scalar-relativistic r2SCAN run on an isolated pair of neutral F and Co atoms, lowest electronic state found, positive if the Co end is positive finished: electric dipole moment μ(r = 0.9 Å) = -2.73 D, electric dipole moment μ(r = 1 Å) = -1.76 D, electric dipole moment μ(r = 1.1 Å) = -0.65 D, electric dipole moment μ(r = 1.2 Å) = 0.43 D, electric dipole moment μ(r = 1.3 Å) = 1.43 D, electric dipole moment μ(r = 1.4 Å) = 2.11 D
r2SCAN + transition-state theory run on H_i defect in amorphous In-Ga-Zn oxide, cation ratio In:Ga:Zn = 1:2:1, site average (remark: a learned potential made the glass; not checked against measurements; in r2SCAN it would probably ionise first at some sites) finished: base-10 logarithm of the transition-state-theory rate (per second) of the lowest-barrier H hop between metal neighbors, q = -1, 100 °C = 1.8, base-10 logarithm of the transition-state-theory rate (per second) of the lowest-barrier H hop between metal neighbors, q = -1, 250 °C = 5.0, base-10 logarithm of the transition-state-theory rate (per second) of the lowest-barrier H hop between metal neighbors, q = -1, 400 °C = 6.8
DD-RSH-CAM run on anatase titanium dioxide in I41/amd, No. 141, Si dopant on an O site (remark: this charge state isn't settled) finished: shortest Si–O bond length, q = +6 = 1.67 Å, magnitude of the Si displacement from its lattice site for defect charge +6 = 1.85 Å, shortest Si–O bond length, q = +3 = 1.64 Å, magnitude of the Si displacement from its lattice site for defect charge +3 = 1.89 Å
r²SCAN run on reduced-density amorphous InGaZnO4 (ρ = 4.75 g cm⁻³), Ga atom (bonded to 4 O; 3.62 Å from the defect) at an O vacancy (charge +2; the missing O was bonded to 3 In and 1 Ga; nearest metals In at 2.0 Å, Ga at 2.2 Å, In at 2.4 Å, In at 2.8 Å and Zn at 3.5 Å) (remark: such values missed their lab check; a learned potential made the glass; the sign means little, as η is near 1) finished: NQCC C_Q for Ga-71 = -25.0 MHz, quadrupolar asymmetry = 0.96
HISS run on wurtzite AlN in P63mc, Y on Al's site next to a vacancy of Al, net spin 3 μB at charge 0 and 2 μB at charge -1 (remark: the spin is unsure; such values missed their lab check) finished: full width at half maximum of the emission band at 0 K for electron capture at charge 0 = 0.49 eV, FWHM at 0 K of the luminescence from hole capture by a centre of charge -1 = 0.53 eV
ωB97M-V//ωB97X-D3(BJ) run on the gas-phase dissociation ZnMe(NEtMe)⁻ → Zn(NEtMe) + CH3⁻ (remark: not checked against measurements; the ion is at best metastable) finished: dissociation energy D_0 = 2.86 eV
r2SCAN+rVV10 run on monoclinic (P21/c) ZrO2 with Ni on 3.12% of the cation sites and compensating vacancies on 1.56% of the O sites, stress-free, one quasi-random Zr31NiO63 cell (remark: not checked against measurements) finished: calculated electronic band gap (counting any defect levels) = 2.60 eV
r²SCAN run on alpha-quartz silica, N interstitial defect, N↑ − N↓ equivalent to 0 μB at q = +1 and 1 μB at q = 0 (remark: such energies were too low in their lab check) finished: Eem^vert (e⁻ capture, initial q = +1) = 3.69 eV, vertical photoionisation energy for electron release from charge state 0 = 6.46 eV, vertical luminescence energy for valence-band hole capture, initial defect charge 0 = 0.15 eV, vertical excitation energy from the VBM to the defect level, initial charge state +1 = 2.92 eV
r2SCAN+rVV10 run on Re(0001) + 1.0 Br nm⁻² (terrace), etch step *Re + *Br → ReBr(g) (the Re is an adatom, and takes Br from the terrace), lateral cell area of 1.05 nm² (remark: not checked against measurements; the open-shell product is less sure) finished: overall activation energy with desorption included, taken as the largest climb from any state to a later one = 6.73 eV
LAK on r2SCAN geometries run on amorphous Ga-Zn oxide (Ga:Zn = 5:1), Ga atom (bonded to 4 O at 1.79 to 1.86 Å), defect-free, quenched sample 2 (remark: such values missed their lab check; a learned potential made the glass) finished: NQCC C_Q for Ga-71 = -14.7 MHz
one-shot HSE06 on r2SCAN+rVV10 orbitals and geometries run on freestanding (110)-oriented tetragonal ZrO2 (P42/nmc) thin film with a thickness of 6 cation layers, Miller indices referred to a 3.6 × 3.6 × 5.2 Å cell, under +3% biaxial strain, clean surfaces, symmetry-constrained (remark: not checked against measurements; keeps its phase only while its symmetry is held; the k-mesh can miss a band edge) finished: mean electron affinity χ of the two faces, referenced to the bulk conduction band minimum = 2.86 eV
PBE0-D3(BJ)//ωB97X-D3(BJ) run on gas-phase dissociative electron attachment e⁻ + SiH(NMe2)3 → Si(NMe2)3 + H⁻ (remark: not checked against measurements) finished: thermochemical threshold Eth(0 K) = 3.20 eV